Simulation summary

* amorphous oxide with a metal composition of In:Ga:Zn = 2:3:1, O atom (bonded to 2 Ga and 1 Zn; 3.29 Å from the defect) at an O vacancy (charge 0; the missing O was bonded to 1 In and 2 Ga; nearest metals Ga at 1.4 Å, Ga at 1.7 Å, In at 2.3 Å, Ga at 3.5 Å and Zn at 3.6 Å): DFT (r2SCAN) (remark: such values missed their lab check; a learned potential made the glass; the sign means little, as η is near 1) quadrupole coupling C_Q of ¹⁷O -4.89 MHz, field-gradient asymmetry η 0.98
* near-interface Si dangling-bond defect in Al<sub>2</sub>O<sub>3</sub>/Si(001) (three Si neighbors) after substitution of N for the undercoordinated atom, at a depth of 0.9 Å in Si, measured from interface 1 between its upper (001) face and Al<sub>2</sub>O<sub>3</sub>: hybrid DFT (HSE06) (remark: one site in one model) net spin moment (charge state -2) 0.00 μB, length of the N atom's shortest bond, to Si (charge state -2) 1.744 Å, intrinsic atomic orbital (IAO) charge of the N atom (charge state -2) -1.05 e
* antipolar o-ZrO<sub>2</sub> (211) film (Pbca, freestanding, 5 cation layers thick), indices based on a 10.1 × 5.3 × 5.1 Å unit cell, -1.5% in-plane biaxial strain, no adsorbates: r2SCAN+rVV10 (remark: the same calculation in HSE06 missed its lab check; the k-mesh can miss a band edge) ionisation energy (from the bulk band edge, mean of both faces) 7.54 eV
* Mo(NH<sub>2</sub>)F<sub>2</sub>* + H* → Mo(NH<sub>2</sub>)F* + HF* on the Mo/N-terminated β-Mo<sub>2</sub>N(001) surface: RPBE//rev-vdW-DF2 (remark: this method puts whole depositions too far uphill) reaction energy (each species adsorbed separately) 1.37 eV
* otherwise clean Si(001)-2×1 with in-plane strain ε∥ = +1.5%, reaction BH2* → BH* + H* (decomposition of an adsorbed fragment; the group's H moves to a surface Si atom that is three or more bonds from its site, and its B atom bonds to a surface Si atom that is two bonds from its site) at the two atoms of one dimer (Si-BH2 and Si-H), 2.44 nm² surface cell: r2SCAN+rVV10 (remark: a bare dimer is flat rather than buckled in some state; on this stretched face a flat dimer may be lower; other bonds change too; the surface rearranged as it relaxed) zero-point correction to the activation barrier -0.12 eV, zero-point correction to the reaction energy 0.01 eV
* RuAl in Pm-3m, under a constant hydrostatic pressure of 8 GPa, in tension along [100], other stresses relaxed, stress and strain counted from the hydrostatic state: DFT (r2SCAN) transverse strain (along [010], at 1% tensile strain) -0.3 %, transverse strain (along [010], at 2.5% tensile strain) -0.8 %, transverse strain (along [010], at 5% tensile strain) -1.5 %, transverse strain (along [010], at 7.5% tensile strain) -2.2 %, transverse strain (along [010], at 10% tensile strain) -2.9 %, transverse strain (along [010], at 12.5% tensile strain) -3.5 %
* HI adsorbed on the (111) facet of NiSi<sub>2</sub> with Si as the terminating layer: optB88-vdW//rev-vdW-DF2 (remark: the same calculation in rev-vdW-DF2 missed its lab check on binding energies; some starts fell apart, so it may be short-lived) harmonic free energy of adsorption at 10 Pa (200 °C) 0.72 eV, harmonic free energy of adsorption at 10 Pa (300 °C) 0.93 eV, harmonic free energy of adsorption at 10 Pa (400 °C) 1.13 eV
* reaction in water of the OH⁻ anion with the silicon nitride model compound Si(NH<sub>2</sub>)<sub>2</sub>F-NH<sub>2</sub> to break the Si–N bond, explicit solvation by 3 further H2O, 1 mol dm⁻³ etchant, by an associative mechanism: LC-ωPBE-D3(BJ)/SMD//B3LYP-D4 (remark: this method missed its lab check; in ωB97M-V/SMD it lies below a neighboring minimum, so is no barrier from that side) Gibbs energy of the third transition state relative to the separated reactants (H transfer, 25 °C) -5.0 kJ/mol, Gibbs energy of the fourth transition state relative to the separated reactants (Si-N breaks, 25 °C) -1.3 kJ/mol
* gas-phase dissociation TaCl4(OMe)⁻ → TaCl3(OMe) + Cl⁻: ωB97M-V//ωB97X-D3(BJ) (remark: not checked against measurements) dissociation energy at 0 K 2.51 eV
* Sr_Zn substitutional defect at the 180° DW on (21-30) in wz-ZnO, IDB* inversion domain boundary, kinks every 2½ unit cells, wall step by motion of these kinks, defect charge 0, 1 defect per 89 Å² of wall: HSE06 on r2SCAN+rVV10 geometries (remark: not checked against measurements) barrier for the wall to step through the defect (easier direction) 0.394 eV, barrier for the wall to step through the defect (harder direction) 0.407 eV, highest overall climb for the wall to pass the defect (easier direction) 0.665 eV, highest overall climb for the wall to pass the defect (harder direction) 0.684 eV, barrier for the same area of wall without the defect 0.486 eV
* CF adsorbed on α-cristobalite SiO2(101) with 4.9 single silanols per nm², coverage 0.61 per nm², intact: rev-vdW-DF2//r2SCAN+rVV10 (remark: the same calculation in r2SCAN+rVV10 missed its lab check; at best metastable, as a reacted form is lower in r2SCAN+rVV10) adsorption energy (negative if bound) -0.40 eV
* pristine wurtzite ZnO(10-10), reaction Zn* + Hdmae(g) → Zn(dmae)* + H* (on O) (dmae = 2-dimethylaminoethoxide) at a top Zn atom (originally bonded to 3 O), 1.34 nm² surface cell: r2SCAN+rVV10 (remark: not checked against measurements) reaction energy of the ligand's uptake -2.39 eV
* transition state for the gas-phase reaction of Si(OCH<sub>3</sub>)<sub>3</sub>(CH<sub>2</sub>CH<sub>2</sub>CH<sub>3</sub>) with Si(OH)(OSiH<sub>3</sub>)<sub>3</sub> to give Si(OCH<sub>3</sub>)<sub>2</sub>(CH<sub>2</sub>CH<sub>2</sub>CH<sub>3</sub>)(OSi(OSiH<sub>3</sub>)<sub>3</sub>) and CH<sub>3</sub>OH, singlet path; second reactant: a molecular model of a lone silanol; surface modeled: silica: ωB97X-D3(BJ) H-O distance (forming bond) 1.14 Å, H-O Mayer bond order (forming bond) 0.54
* amorphous oxide with a metal composition of In:Ga:Zn = 10:1:1, O atom (bonded to 4 In; 3.03 Å from the defect) at an O vacancy holding one H (charge +1; as H on metal; the missing O was bonded to 3 In; nearest metals In at 1.8 Å, In at 2.2 Å, In at 2.3 Å, In at 3.2 Å and In at 3.6 Å): DFT (r2SCAN) (remark: such values missed their lab check; a learned potential made the glass) quadrupole coupling C_Q of ¹⁷O -1.35 MHz, field-gradient asymmetry η 0.31
* ligand-exchange pathway from VOCl<sub>3</sub> + BH<sub>3</sub> to VH(O)Cl<sub>2</sub> + BH<sub>2</sub>Cl in the gas phase: ωB97X-D3(BJ) V-Cl distance (reacting bond in the first reactant) 2.12 Å, V-Cl Mayer bond order (reacting bond in the first reactant) 1.12, Hirshfeld charge on the V in the first reactant 0.45 e, B-H distance (reacting bond in the second reactant) 1.20 Å, B-H Mayer bond order (reacting bond in the second reactant) 0.98, Hirshfeld charge on the B in the second reactant 0.18 e
* amorphous In-Ga-Zn oxide (In:Ga:Zn = 4:1:1), O atom (bonded to 2 In and 2 Zn; 2.46 Å from the defect) at an O vacancy (charge +2; the missing O was bonded to 2 In and 2 Zn; nearest metals In at 2.0 Å, Zn at 2.4 Å, In at 2.7 Å, Zn at 2.8 Å and In at 3.4 Å): HSE06 on r2SCAN geometries (remark: such values missed their lab check; a learned potential made the glass; includes a lasting rearrangement of the glass) quadrupole coupling C_Q of ¹⁷O -2.81 MHz
* diamond-cubic Ge in #227, point defect Ba<sub>Ge</sub>: hybrid DFT (HSE06) (remark: a further charge may be stable; this method missed its lab check) highest stable charge 0.00 e
* clean ruthenium (0001) surface, reaction CoCp(CO)2 → C7H4CoO2* + H* (by C-H scission; CoCp(CO)2 = dicarbonyl(cyclopentadienyl)cobalt) at a full inhibitor layer of butanethiol (bound by BuSH → C4H9S* + ½ H2; 5.7 per nm²), less one molecule per cell,, 1.57 nm² supercell: optB88-vdW//r2SCAN+rVV10 (remark: not checked against measurements) transition-state energy (relative to the separated reactants) 0.19 eV, activation barrier (from the adsorbed state) 0.94 eV, shift of the transition-state energy by the inhibitor (inhibited less uninhibited surface, each at its best site) 2.61 eV, reaction energy (from the separated reactants to the adsorbed products) -0.26 eV
* Co 3-atom cluster on the bare (001) face of tetragonal W<sub>2</sub>N (β-Mo<sub>2</sub>N-type), lowest-energy configuration found, surface reaction allowed: RPBE (remark: the same calculation in r2SCAN+rVV10 missed its lab check; it reacts with the surface, and a lower structure may well be missing; its magnetic state differs between methods; the surface is metastable, as it has a lower form) binding energy per atom against isolated adatoms (positive if bound) 0.12 eV, energy per atom relative to the bulk metal -0.18 eV, binding energy per atom against free atoms (positive if bound) 4.53 eV
* free-standing β-Ga<sub>2</sub>O<sub>3</sub> (100) slab (C2/m phase) with 6 cation layers, indexed using lattice parameters 12.2, 3.0 and 5.8 Å, 2×1 simulation cell, 2 HCl per 35 Å² added to each of the two surfaces: LDA on r2SCAN+rVV10 geometries (remark: not checked against measurements; sensitive to the arrangement of H) magnitude of the difference between its faces' vacuum levels 0.00 eV
* gas-phase dissociation SnMe2F2 → SnMe2F + F: B2GP-PLYP-D3(BJ)//ωB97X-D3(BJ) (remark: not checked against measurements) bond dissociation energy at 0 K 5.17 eV
* O-vacancy defect in a-InGaZnO<sub>4</sub> cooled at 3 K ps⁻¹, 168-atom supercell, sample 6, E<sub>F</sub> at the CBM, referenced to ½O<sub>2</sub>: HISS (remark: a learned potential made the glass; not checked against measurements) formation energy at the most stable site (charge +2) 3.03 eV, formation energy at the most stable site (charge 0) 3.06 eV
* gaseous MnH(CO)3, name: tricarbonylhydridomanganese: PBE0-D3(BJ)//ωB97X-D3(BJ) (remark: not checked against measurements) anion vertical detachment energy 2.07 eV
* surface reaction MoCl<sub>4</sub>* + Si* ⟶ MoCl<sub>3</sub>* + SiCl* on the Mo(321) slab: r2SCAN+rVV10//rev-vdW-DF2 (remark: the same calculation in rev-vdW-DF2 missed its lab check; close to its periodic image, so may depend on the cell's size; a reactant or product has no intact minimum) activation barrier from the separately adsorbed reactants 1.57 eV